DFT results

Within r2SCAN meta-GGA, KSi2N3 [Cmc21] is found to have a one-dimensional rms displacement of K atoms at 298 K of 0.073 Å, a one-dimensional rms displacement of Si atoms at 298 K of 0.050 Å and a one-dimensional rms displacement of N atoms at 298 K of 0.062 Å.

Within r2SCAN meta-GGA, conichalcite (CaCu(AsO4)(OH)) is found to have a one-dimensional rms displacement of Ca atoms at 298 K of 0.087 Å, a one-dimensional rms displacement of Cu atoms at 298 K of 0.084 Å, a one-dimensional rms displacement of H atoms at 298 K of 0.140 Å, a one-dimensional rms displacement of As atoms at 298 K of 0.070 Å and a one-dimensional rms displacement of O atoms at 298 K of 0.093 Å.

SrMn2Sb2 [P-3m1, trigonal] was studied in r2SCAN+rVV10, where its one-dimensional rms displacement of Sr atoms at 298 K equals 0.105 Å, its one-dimensional rms displacement of Mn atoms at 298 K equals 0.108 Å and its one-dimensional rms displacement of Sb atoms at 298 K equals 0.099 Å.

Within r2SCAN+rVV10, La4N2Te2Se [C2/m, monoclinic] is found to have a one-dimensional rms displacement of La atoms at 298 K of 0.087 Å, a one-dimensional rms displacement of N atoms at 298 K of 0.093 Å, a one-dimensional rms displacement of Te atoms at 298 K of 0.102 Å and a one-dimensional rms displacement of Se atoms at 298 K of 0.092 Å.

Mg3HgS4 [Pmn21] was studied in r2SCAN meta-GGA, where its one-dimensional rms displacement of Mg atoms at 298 K equals 0.119 Å, its one-dimensional rms displacement of Hg atoms at 298 K equals 0.148 Å and its one-dimensional rms displacement of S atoms at 298 K equals 0.113 Å.

Within r2SCAN+rVV10, CdZnSe2 [R3m] is found to have a one-dimensional rms displacement of Cd atoms at 298 K of 0.143 Å, a one-dimensional rms displacement of Zn atoms at 298 K of 0.126 Å and a one-dimensional rms displacement of Se atoms at 298 K of 0.117 Å.

Within r2SCAN+rVV10, linarite (PbCu(SO4)(OH)2) is found to have a one-dimensional rms displacement of Pb atoms at 298 K of 0.128 Å, a one-dimensional rms displacement of Cu atoms at 298 K of 0.099 Å, a one-dimensional rms displacement of H atoms at 298 K of 0.154 Å, a one-dimensional rms displacement of S atoms at 298 K of 0.099 Å and a one-dimensional rms displacement of O atoms at 298 K of 0.124 Å.

Chevrel-phase YMo6S8 [R-3] was studied in r2SCAN meta-GGA, where its one-dimensional rms displacement of Y atoms at 298 K equals 0.236 Å, its one-dimensional rms displacement of Mo atoms at 298 K equals 0.063 Å and its one-dimensional rms displacement of S atoms at 298 K equals 0.079 Å.